DFT results

Within GLLB-SC, Be2Zn3S2Te3 [Cm, monoclinic] is found to have an electron band mass of 0.20 m_0.
Within r²SCAN, Sc3B2Al3N8 [Pm, monoclinic] is found to have an electron band mass of 0.43 m_0.
W3MoS5Te2Se [Pm, monoclinic] was studied in GLLB-SC (remark: doubtful), where its electron band mass equals 0.98 m_0.
Cd5HgS3Te3 [Pm, monoclinic] was studied in mBJ, where its electron band mass equals 0.17 m_0.
Within PBEsol+D3(BJ), ZnGeAsP [I212121, orthorhombic] is found to have an electron band mass of 0.04 m_0.
MgCdF4 [P4/mmm, tetragonal] was studied in LDA, where its electron band mass equals 0.44 m_0.
Within r2SCAN+rVV10, boron nitride [P-6m2, hexagonal] is found to have an electron band mass of 0.79 m_0.
A two-dimensional crystal of Ga2SeS [Cm, monoclinic] (layer count 1) was studied in r2SCAN+D3(BJ), where its electron band mass equals 0.33 m_0.
CsRb7O4 [P-43m, cubic] was studied in GGA-PBEsol, where its electron band mass equals 0.34 m_0.
Within GGA-PBE, barium metaniobate [P-31m, trigonal] (remark: doubtful) is found to have an electron band mass of 2.54 m_0.
Within GGA-PBEsol, RbBS3 [P21/c, monoclinic] is found to have an electron band mass of 1.58 m_0.
Within PBE+D3(BJ), BiSbSTe2 [R3m] is found to have an electron band mass of 0.24 m_0.
Within LDA, Sc4AlGaN6 [C2/m] is found to have an electron band mass of 0.33 m_0.
Within GGA-PBEsol, hafnium germanate [C2/m, monoclinic] is found to have an electron band mass of 0.48 m_0.
Ca2Ti2O5S [Amm2] was studied in PW91, where its electron band mass equals 0.88 m_0.
InGaS2 [R3m, rhombohedral] was studied in LDA, where its electron band mass equals 0.15 m_0.
Within rev-vdW-DF2, a two-dimensional crystal of platinum disulfide [P-3m1, trigonal] (2-layer slab) is found to have an electron band mass of 0.36 m_0.
Within GGA-PBEsol, GaAl4As4Sb [R3m] is found to have an electron band mass of 0.34 m_0.
Within GLLB-SC, MgZn3Ge2Si2N8 [P1, triclinic] is found to have an electron band mass of 0.28 m_0.
Mo4S3Te5 [Pm, monoclinic] was studied in rev-vdW-DF2, where its electron band mass equals 0.59 m_0.
Within GGA-PBE, Sr2TiPbO6 [P4mm, tetragonal] (remark: doubtful) is found to have an electron band mass of 1.24 m_0.
In3Se2S [Cm, monoclinic] was studied in PBE+D3(BJ), where its electron band mass equals 0.10 m_0.
Within PBE+D3(BJ), a two-dimensional crystal of HfSSe [Cm, monoclinic] (layer count 1) (remark: doubtful) is found to have an electron band mass of 0.37 m_0.
MoSeTe [R3m, rhombohedral] was studied in rVV10, where its electron band mass equals 0.49 m_0.